* orthorhombic AgTe2Y in Amm2: r2SCAN+rVV10 ε_2^inter(3 eV) 6.7, ε_2^inter(5 eV) 11
* orthorhombic As4K7Nb in Pmn2_1: r2SCAN+rVV10 electric field gradient (EFG) V_zz at niobium nuclei 1.10 ×10²¹ V/m², Nb quadrupolar asymmetry parameter η_Q 0.42, modulus of the niobium nuclear quadrupole coupling e²Qq/h 8.51 MHz, highest Nb NQR frequency 1.40 MHz
* TlAgTcBr6 in P312: r2SCAN+rVV10 shifted to the HSE06 gap real part of the refractive index at 589 nm with the electric field perpendicular to c 2.68, refractive index at 589 nm for light polarized along c 2.58
* triclinic Ag6Al5 in P1: r2SCAN hyperbolic bandwidth 0.00 eV, mean imaginary dielectric constant ε₂ due to interband transitions at wavelengths of 800 to 2500 nm 69